Computed values

According to r²SCAN, zinc-blende CdSe (space group F-43m) (+2.4% biaxial strain in the (110) plane) has a density of 5.365 g/cm³, a mean distance to the nearest neighbour of 2.674 Å, a shortest distance from Se to its first shell of neighbours of 2.674 Å, a longest distance from Se to its first shell of neighbours of 2.689 Å and a strain normal to the (110) plane of -2.296 %. Experimentally, unstrained CdSe (sphalerite, F-43m) has a density of 5.674 g/cm³.

At the r²SCAN level, CuPtSn8 (space group C222) shows a density of 8.367 g/cm³, a mean distance to the nearest neighbour of 2.781 Å, a lattice constant a of 6.385 Å, a lattice constant b of 11.72 Å, a lattice constant c of 6.410 Å and a mean distance from Pt to its 8 nearest neighbours of 2.809 Å.

At the r²SCAN level, ordered ZrW₀.₅Mo₀.₅ (space group P4mm) shows a density of 10.08 g/cm³, a mean distance to the nearest neighbour of 2.811 Å, a lattice constant a of 3.223 Å, a lattice constant c of 7.328 Å and a mean distance from the Zr site to its 13 nearest neighbours of 3.123 Å.

According to r²SCAN, TiPtSi (space group F-43m) (+0.5% biaxial strain in the (001) plane) has a density of 8.862 g/cm³, a mean distance to the nearest neighbour of 2.546 Å, a shortest distance from Pt to its first shell of neighbours of 2.546 Å, a longest distance from Pt to its first shell of neighbours of 2.546 Å and a strain normal to the (001) plane of -0.573 %.

According to r²SCAN, Ba₃Sc₂ZrS₅O₄ (space group P1) has a density of 4.371 g/cm³, a mean distance to the nearest neighbour of 2.246 Å, a lattice constant a of 6.335 Å, a lattice constant b of 6.663 Å, a lattice constant c of 8.141 Å and a mean distance from O to its 2 nearest neighbours of 2.096 Å.

At the r²SCAN+rVV10 level, Mo₃Se₃S₂Te (space group P1) shows a density of 6.240 g/cm³, a mean distance to the nearest neighbour of 2.436 Å, a lattice constant a of 5.944 Å, a lattice constant b of 5.961 Å, a lattice constant c of 7.038 Å and a mean distance from the Mo site to its 6 nearest neighbours of 2.565 Å.

At the HSE level, Zr₂TiSiO₈ (space group Imm2) shows a density of 4.930 g/cm³, a mean distance to the nearest neighbour of 1.875 Å, a lattice constant a of 6.487 Å, a lattice constant b of 6.581 Å, a lattice constant c of 6.097 Å and a mean distance from the Si site to its 6 nearest neighbours of 1.835 Å.

According to r²SCAN, WGaAl₂ (space group I4/mmm) has a density of 8.569 g/cm³, a mean distance to the nearest neighbour of 2.685 Å, a lattice constant a of 3.797 Å, a lattice constant c of 8.267 Å and a mean distance from the Ga site to its 12 nearest neighbours of 2.766 Å.

According to HSE, SrMgO₂ (space group P4/mmm) has a density of 4.309 g/cm³, a mean distance to the nearest neighbour of 2.392 Å, a lattice constant a of 3.405 Å, a lattice constant c of 4.784 Å and a mean distance from the Mg site to its 6 nearest neighbours of 2.402 Å.

According to r²SCAN+rVV10, ordered Hf₀.₂Zr₀.₈Se₂ (space group P-3m1) has a density of 5.777 g/cm³, a mean distance to the nearest neighbour of 2.687 Å, a lattice constant a of 3.781 Å, a lattice constant c of 30.95 Å and a mean distance from the Zr site to its 6 nearest neighbours of 2.690 Å.

At the HSE level, Mg₂PbSnTe₄ (space group Pmm2) shows a density of 6.126 g/cm³, a mean distance to the nearest neighbour of 3.006 Å, a lattice constant a of 4.356 Å, a lattice constant b of 6.276 Å, a lattice constant c of 8.775 Å and a mean distance from the Te site to its 6 nearest neighbours of 3.110 Å.

At the r²SCAN level, ZrTa₅Pt₂ (space group P-4m2) shows a density of 16.34 g/cm³, a mean distance to the nearest neighbour of 2.670 Å, a lattice constant a of 5.209 Å, a lattice constant c of 5.192 Å and a mean distance from the Zr site to its 14 nearest neighbours of 3.029 Å.